Calculated properties

[HSE06] 3C-SiC, interstitial Sn (Snᵢ) diffusion, q = +4: 3D migration barrier = 4.99 eV
[r2SCAN+rVV10 with HSE06 band edges] O1-NiO2 (P-3m1), F on O's site: (+1/0) defect level above the top of the valence band = 1.47 eV, (+1/0) defect level below the bottom of the conduction band = 1.01 eV, (0/−1) defect level above the top of the valence band = 1.90 eV, (0/−1) defect level below the bottom of the conduction band = 0.58 eV
[r²SCAN] Y6PtSe5 (C2/m), (10-1) surface, ending in Y over Y4PtSe5: electron work function = 2.87 eV
[r2SCAN+rVV10] C₁₃H₁₄Cl₂N₂Pb (011) (P2₁/m), Cl-terminated, with PbH, H, C, CH, H, NCl, C₂N and CH beneath, from the bulk band edges: ionization energy = 6.35 eV
[r2SCAN with HSE06 band edges] LiBeN (P21/c), Be vacancy: 0–0 transition energy for electron capture starting from charge state -1 = 1.76 eV, Franck-Condon shift dFC for capture of an electron by a center of charge -1 = 0.66 eV, avg. phonon energy (e⁻ capture at q = -1) = 91 meV, lower bound on the Huang–Rhys factor S for electron capture in charge state -1 = 7.2, classical activation energy for non-radiative electron capture by a centre of charge -1 = 0.46 eV, peak photon energy emitted if electron capture by the -1 charge state is radiative = 1.10 eV
[r²SCAN] Ti₅B₆ (021) (Cmmm), terminated by a half layer of Ti, with Ti, Ti and B beneath: electron work function = 3.16 eV
[r2SCAN+rVV10] SnIrSe₄ (C2/m): monolayer total magnetic moment = 0.63 μB per formula unit, layer thickness d (between outermost atomic centres) = 3.04 Å, basal spacing of the crystal = 5.64 Å, shortest interatomic distance between layers = 3.55 Å
[r²SCAN] YbFe₂Ge₂ (I4/mmm): distance between the nearest iron and germanium atoms = 2.45 Å, distance between the nearest ytterbium and germanium atoms = 3.02 Å